B2GP-PLYP-D3(BJ)//ωB97X-D3(BJ) predicts that the gas-phase dissociative ionization e⁻ + Si(vinyl)4 → Si(vinyl)3⁺ + C2H3 + 2 e⁻ (remark: not checked against measurements) has a thermochemical reaction threshold ΔE(0 K) of 10.03 eV.